Calculated properties

Calculations on Zr(NMe2)4 adsorbed on amorphous InGaZnO4 with 6.9 OH per nm² (not dissociated, surface concentration 0.86E14 cm-2) with r2SCAN+rVV10 (remark: one small patch, and a learned potential made the glass; the surface is metastable, as it has a lower form; at best metastable, as a reacted form is lower in r2SCAN+rVV10) yield a net Bader charge of the adsorbate of 0.21 e and an adsorption-induced vacuum level shift of -0.46 eV. Calculations on the loss of one F atom from adsorbed SiF2N(CH3)2 to the Co/Si-terminated CoSi(100) surface, leaving SiFN(CH3)2* and F* with rev-vdW-DF2 yield a stretched Si-F bond length in the TS geometry (bond breaking) of 2.19 angstrom, an absolute value of the transition-state imaginary frequency, frozen slab of 153 1/cm, a Bader charge on the adsorbate in the transition state (net) of -0.43 e and a ΔE_ZPE‡ for the forward reaction of -0.03 eV. Calculations on polar o-HfO2 co-doped on the cation sublattice with La (12.5%) and Mo (6.25%) (σ = 0, one Hf26La4Mo2O64 SQS supercell, coherent polarization reversal with polar/spacer layer exchange) with DFT-PBEsol (remark: not checked against measurements) yield a ferroelectric switching energy barrier of 22.0 meV per formula unit, an energy of the switched state relative to the initial state, with the dopant sites unchanged of 14.7 meV per formula unit and a c-axis spontaneous polarization, half the polarization change on switching of 43.9 μC/cm². Calculations on the gas-phase oxidative addition Mo(CH2CHCH2)Cp(CO) + H2O → MoH(CH2CHCH2)Cp(OH)(CO) with r2SCAN-D4//ωB97X-D3(BJ) (remark: the same calculation in ωB97M-V missed its lab check on transition metals' reaction enthalpies) yield an enthalpy change of the reaction at 298 K of -56.5 kJ mol⁻¹. Calculations on the reaction Si2H6(g) → Si2H5* + H* (dissociative adsorption) at the two atoms of one dimer (bare Ge and bare Ge) on clean Ge0.875Sn0.125(001)-2×1, strained to the lattice of Ge (−1.9%) (2.56 nm² cell) with RPBE//r2SCAN+rVV10 (remark: not checked against measurements; one random arrangement of the alloy) yield a ΔE_ads before reaction (negative if bound) of 0.29 eV and an E(product) − E(separated reactants) of -0.65 eV. Calculations on the gas-phase dissociation Mo(O)EtCl → Mo(O)Et + Cl with ωB97M-V//ωB97X-D3(BJ) (remark: not checked against measurements; a ground state's spin is unsure) yield a D_0 of 4.70 eV. Calculations on the gas-phase reaction GaF(OH)2 → Ga(OH)2 + F with CCSD(T)//PBE0-D3(BJ) (remark: not checked against measurements) yield a BDE_298 of 525.6 kJ mol⁻¹. With ωB97M-V//ωB97X-D3(BJ), we obtain for the gas-phase dissociative electron attachment e⁻ + SiCl2(NHtBu) → SiCl(NHtBu) + Cl⁻ (remark: not checked against measurements) a thermodynamic threshold energy at 0 K of -1.00 eV. Calculations on tin at the tellurium position in α-GeTe (space group R3m) (Δμi = 0 for all elements, relative to the elemental phases) with rev-vdW-DF2 with HSE06 band edges (remark: not checked against measurements) yield an E_form (EF at midgap) of 0.77 eV and an equilibrium charge state for a mid-gap Fermi level of -2 e. Calculations on trisilylamine adsorbed on bare Mo(110) (not dissociated, surface concentration 0.89E14 cm-2) with r2SCAN+rVV10 (remark: this method missed its lab check; partly dissociated, with a bond stretched by over 18%; at best metastable, as a reacted form is lower in r2SCAN+rVV10) yield an Ead (negative values indicate attraction to the surface) of -5.99 eV. Calculations on the aqueous cleavage of the Si-N bond of Si(OPO(OH)2)(OH)2-NHSiH3 (a cluster model of nitride in phosphoric acid) by HF2⁻ (3 added explicit waters, c(etchant) = 1 mol/L, along the associative path) with PBE0-D3(BJ)/SMD//B3LYP-D4 (remark: this method missed its lab check) yield a free energy of the pre-reaction complex with respect to the isolated reactants at 25 °C of -32.5 kJ mol⁻¹, a Gibbs energy of activation for TS1 measured from the separated reactants (Si-F formation and H transfer, 25 °C) of -0.7 kJ mol⁻¹, a Gibbs free energy of the first intermediate (adduct) relative to the separated reactants at 25 °C of -35.9 kJ mol⁻¹, a ΔG(TS2, 3 H transfers) vs. separated reactants at 25 °C of -12.4 kJ mol⁻¹, a G_rel of intermediate 2 (adduct, 25 °C, reference: reactants at infinite separation) of -50.9 kJ mol⁻¹ and a ΔG(separated reactants → Si-N cleavage TS3) at 25 °C of -33.5 kJ mol⁻¹. With PBEsol on r2SCAN geometries, we obtain for an extra Ge atom in organosilicate glass (SiCOH) with two methyl groups to three Si (charge +2, Fermi level at mid-gap, mean over cells' lowest sites) (remark: not checked against measurements; the glass is a bond-switching model) an E_sol (ref. bulk Ge) of 4.26 eV and a solution energy relative to a free Ge atom of 0.11 eV. Calculations on the breakup of the free SiF(SH)⁻ ion into separated SiF and SH⁻ fragments with ωB97M-V//ωB97X-D3(BJ) (remark: not checked against measurements) yield a dissociation energy (T = 0 K) of 2.04 eV. Calculations on the recoil ejection of GeH2 from the surface of HCl-modified H:Si0.5Ge0.5(100)-(2×1) (3.3 added HCl/nm², originally one H per dimer atom) (one run with GeH2 recoiling as a unit at an initial 5.147 eV along the outward normal, bound to the surface by 2 Ge–Ge bonds, its Ge starting 3.37 Å below the uppermost atom, 1.22 nm² supercell at 0 K) with r2SCAN molecular dynamics yield a magnetic moment enclosed by the atom-centred spheres of the GeH2 at a simulation time of 16.19 fs of 0.00 μ_B, a magnetic moment enclosed by the atom-centred spheres of the GeH2 at a simulation time of 31.59 fs of 0.00 μ_B, a magnetic moment enclosed by the atom-centred spheres of the GeH2 at a simulation time of 53.43 fs of 0.00 μ_B, a magnetic moment enclosed by the atom-centred spheres of the GeH2 at a simulation time of 92.95 fs of 0.00 μ_B, a magnetic moment enclosed by the atom-centred spheres of the GeH2 at a simulation time of 147.29 fs of 0.00 μ_B and a magnetic moment enclosed by the atom-centred spheres of the GeH2 at a simulation time of 197.07 fs of 0.00 μ_B. With DFT-PBEsol, we obtain for the asymmetric 67° grain boundary (-4 7 -1)/(1 -6 13) in C11b WSi2 (remark: not checked against measurements) a grain boundary energy per unit area of 2.2 J m⁻². With RPBE, we obtain for a single Re adatom at an A step (with a square microfacet) of Re(0001) (remark: the same calculation in r2SCAN+rVV10 missed its lab check on metal adatoms) an E_ads(step foot) relative to the gas-phase atom (negative = exothermic) of -6.814 eV. With RPBE on r2SCAN geometries, we obtain for Ta substituting for W at the unstable stacking fault for 1/2[1-11] slip on (110) in W (space group Im-3m) (remark: not checked against measurements) a segregation energy at the site closest to the fault plane (negative = bound) of -0.007 eV. With DFT (LDA), we obtain for wurtzite-structure AlN with 4.17% of its cation sites occupied by B ((0001) layer biaxially strained by +2%, one Al46B2N48 quasirandom cell, no configurational averaging) (remark: the same calculation in r2SCAN+rVV10 missed its lab check) an electronic dielectric constant in the basal plane of 4.55 and an out-of-plane optical dielectric constant (parallel to c) of 4.72. With ωB97M-V//ωB97X-D3(BJ), we obtain for gaseous In(O)H (name: hydridooxoindium) (remark: not checked against measurements; spin-contaminated) an anion vertical electron detachment energy (VEDE) of 1.93 eV. Calculations on a carbon dangling bond with three silicon back bonds near the interface between SiO2 and the polar surfaces of 4H-SiC (0.8 Å into the 4H-SiC from interface 2, the C face, (000-1), of 4H-SiC against SiO2, total charge 0, reaction: C• + H2 → C-H + H) with DFT-HSE06 (remark: one path at one site in one model; the products have a lower arrangement; this method missed its lab check) yield an energy of the final state with respect to the neutral dangling bond plus free H2 of 0.42 eV. Calculations on hydrolysis of Si(OH)2F–OSi(OH)3 (a cluster mimicking SiO2) at the Si–O bond promoted by NH3(aq) (3 added explicit waters, c(etchant) = 1 mol/L, along the associative path) with ωB97M-V/C-PCM//B3LYP-D4 (remark: this method missed its lab check) yield a ΔG(separated reactants → product complex) at 25 °C of 24.9 kJ mol⁻¹. With optB88-vdW//rev-vdW-DF2, we obtain for the reaction Al(CH3CH(CH2)CH3)2(dmap)* → Al(CH3CH(CH2)CH3)(dmap)* + CH3CH(CH2)CH3* on Al/Ni-terminated NiAl(110) (dmap: 1-dimethylamino-2-propoxide) (remark: this method puts whole depositions too far uphill) an energy change of the surface reaction, each species adsorbed on its own of 0.04 eV. With r2SCAN+rVV10, we obtain for the 4H phase of PrScO3 (space group P31c, zero stress) (remark: not checked against measurements; the 4H hexagonal cell's phonons weren't tested) an average distance from Pr to its bonded neighbors of 2.432 angstrom, an effective coordination number (ECoN) of Pr of 5.7, an average distance from Sc to its bonded neighbors of 2.097 angstrom and an effective coordination number (ECoN) of Sc of 5.8. With r2SCAN+rVV10, we obtain for the ligand transfer F* + SiHCl(CH3)2 → Cl* + SiHF(CH3)2, which hands Cl to a top Ga atom (originally bonded to 3 F and 2 O) on fluorinated β-Ga2O3 (010) surface with an F coverage of 11.6 nm⁻² (A = 1.37 nm² per surface cell) (remark: the ligand ends on another atom; the surface is metastable, as it has a lower form) a Cl-Ga distance in the product between the atoms that were meant to bond of 3.57 Å.